DFT results

CsPr3Ru6Ir2Si6As2 [P-4m2] was studied in r2SCAN meta-GGA, where its density equals 8.03 g/cm^3 and its density of states at the Fermi energy equals 0.364 per eV per atom.